DFT results

* an N dangling bond (backed by two Ga and one Al) near the interface of Si3N4 on the polar faces of Al0.25Ga0.75N, 0.8 Å into the Al0.25Ga0.75N from interface 2, the N face, (000-1), of Al0.25Ga0.75N against Si3N4, total charge 0, reaction: N• + H2 → N-H + H: LC-ωPBE (remark: one path at one site in one model; the released atom ends up bonded, not free; more than one step, with one saddle converged; not checked against measurements) E_TS relative to neutral DB + H2(g) 0.61 eV